Simulation summary

tetragonal KNa2CuO2 in I4mm by DD-r²SCANH with spin-orbit coupling → lowest direct band-to-band transition energy minus band gap in DD-r2SCANH 0.49 eV
hexagonal Ca6La6O3(BO3)8 in P-62m by DD-r²SCANH with spin-orbit coupling → lowest direct band-to-band transition energy minus band gap in DD-r2SCANH 0.00 eV
NaCaBi in Pnma by DD-r²SCANH with spin-orbit coupling → lowest direct band-to-band transition energy minus band gap in DD-r2SCANH 0.00 eV
orthorhombic K2AuBi in Cmcm by DD-r²SCANH with spin-orbit coupling → lowest direct band-to-band transition energy minus band gap in DD-r2SCANH 0.21 eV
PbIF in P4/nmm by DD-r²SCANH with spin-orbit coupling → lowest direct band-to-band transition energy minus band gap in DD-r2SCANH 0.00 eV
orthorhombic KCl3 in Pbca by DD-r²SCANH → lowest direct band-to-band transition energy minus band gap in DD-r2SCANH 0.07 eV
KGeAs in P63mc by DD-r²SCANH with spin-orbit coupling → lowest direct band-to-band transition energy minus band gap in DD-r2SCANH 0.05 eV
orthorhombic Hf(CN2)2 in Pbcn by DD-r²SCANH with spin-orbit coupling → lowest direct band-to-band transition energy minus band gap in DD-r2SCANH 0.00 eV